Simulation summary

At the harmonic transition-state theory on optB88-vdW//rev-vdW-DF2 level, the reaction MoO(Cp)* → Mo(Cp)* + O* on Mo(321) (remark: the same calculation in rev-vdW-DF2 missed its lab check on barriers) shows a 200 °C forward rate constant, log10(k/s⁻¹) of 7.9, a 300 °C forward rate constant, log10(k/s⁻¹) of 8.8, a 400 °C forward rate constant, log10(k/s⁻¹) of 9.4 and a log10 of the reverse rate constant in s⁻¹ at 300 °C, per site at unit coverages of 9.4.
According to harmonic transition-state theory on optB88-vdW//rev-vdW-DF2, decomposition of adsorbed RuO(C$_{2}$H$_{5}$)F$_{3}$ to adsorbed RuOF$_{3}$ and adsorbed C$_{2}$H$_{5}$ on the Ru(0001) surface (remark: the same calculation in rev-vdW-DF2 missed its lab check on barriers; further bonds break past the saddle) has a 200 °C forward rate constant, log10(k/s⁻¹) of 7.3, a 300 °C forward rate constant, log10(k/s⁻¹) of 8.3, a 400 °C forward rate constant, log10(k/s⁻¹) of 9.1 and a log10 of the reverse rate constant in s⁻¹ at 300 °C, per site at unit coverages of 6.6.